| compound | system | method | remark | Mo 3d5/2 core-level binding energy relative to EF (calibrated against one experimental peak) [eV] | Mo 3d5/2 CLS relative to the substrate component [eV] |
|---|---|---|---|---|---|
| bare Mo(110) surface | surface Mo atom (bonded to H and 10 Mo; level with the adsorbate-free surface's top heavy atom; one of 2 alike) beside reacted HexSH (split into C6H13S (on Mo) and H (on Mo)), adsorbate coverage of 0.89 per nm² | RPBE ΔSCF on r²SCAN+rVV10 geometries | its lab check passed, but had no case like this; other products may be lower | 227.72 | -0.18 |